Computed values

crystal  case  theory  remark  quadrupole coupling C_Q of ⁷¹Ga [MHz]
amorphous InGaZnO4 of low density (5.53 g/cm³)  Ga atom (bonded to 5 O; 3.73 Å from the defect) at an O vacancy (charge 0; the missing O was bonded to 1 Ga and 3 Zn; nearest metals Zn at 1.7 Å, Ga at 1.8 Å, Zn at 2.2 Å, Zn at 3.3 Å and Zn at 3.5 Å)  LAK on r2SCAN geometries  such values missed their lab check; a learned potential made the glass  -10.6